With HSE06, we obtain for monoclinic wolframite-type CuWO4 (+3% (010) biaxial strain, out-of-plane dimension fixed) (remark: not the ground state; doubtful: two programs disagree under PBEsol) an energy relative to the unstrained cell of 17.15 meV/atom and a mean in-plane stress, positive in tension of 7.747 GPa.

With PET-OMAD-S+D3(BJ) (machine-learned potential), we obtain for MgTe (space group No. 166) a mean lattice thermal conductivity at 300 K of 4.161 W/(m K), a lattice thermal conductivity across the c axis at 300 K of 5.241 W/(m K), a lattice thermal conductivity along the c axis at 300 K of 2.000 W/(m K) and a mean lattice thermal conductivity at 300 K with a single isotope of each element of 4.259 W/(m K).

Calculations on NH4At (space group No. 44) with r2SCAN+D3(BJ)-ATM (remark: without LO-TO splitting) yield a top optical phonon of 3418 cm-1.

With HSE06, we obtain for Sr2PdAl2Ga (space group No. 187) a density of states within about 0.2 eV of the Fermi level of 0.672 states/eV per atom.

With LDA+SOC, we obtain for LaOBr (space group P4/nmm) (at 1 GPa) (remark: without LO-TO splitting) a top optical phonon of 454 cm-1.

Calculations on BaCuP (space group No. 194) with HSE06 (remark: doubtful) yield a calculated smallest direct gap of 0.937 eV.

Calculations on WNi3Cu2 (space group No. 123) (lattice parameters set to WNi3Zn2 values) with r2SCAN yield a mean distance to the nearest neighbour of 2.514 Å and a mean distance from the Cu site to its 12 nearest neighbours of 2.553 Å.

Calculations on Cd2SnSe2S2 (space group No. 42) with r2SCAN yield a mean electronic relative permittivity of 5.750 and a long-wavelength refractive index (mean over directions) of 2.398.